Calculated properties

## RhCdAuZn3 in I4/mmm
rev-vdW-DF2 results
remark: doubtful: it includes the strain energy of another functional's geometry
E_form: -0.20 eV atom⁻¹